PtIn (P63/mmc) by r²SCAN => colour CIELAB (L*) 78, colour CIELAB (a*) 1, colour CIELAB (b*) 6, colour CIELAB (C*) 6